{"formula": "tetragonal CoNi2Zn", "sg": "I4/mmm", "case": "Pt-for-Co substitution, substituted fraction x = 1/8", "xc": "r²SCAN+rVV10", "ΔE_sub [eV]": -0.46}
{"formula": "orthorhombic Co5GaNi2", "sg": "Amm2", "case": "Si-for-Ga substitution, substituted fraction x = 1/4", "xc": "r2SCAN meta-GGA", "ΔE_sub [eV]": -0.64}